Calculated properties

| Compound | Symmetry | System | Method | Energy relative to the unstrained structure [meV per atom] | Applied uniaxial stress (σ > 0 for tension) [GPa] |
|---|---|---|---|---|---|
| BeO | P42/mnm | -3% uniaxial strain along [100] | r²SCAN | 5.908 | -8.314 |